Calculated properties

- W₂MoSi₆ (space group C222): PBEsol a-axis lattice constant 4.573 Å, unit cell dimension b 7.930 Å, lattice parameter c 6.590 Å, density 8.784 g/cc, nearest-neighbor distance averaged over all atoms 2.555 Å, shortest Si nearest-neighbour distance 2.548 Å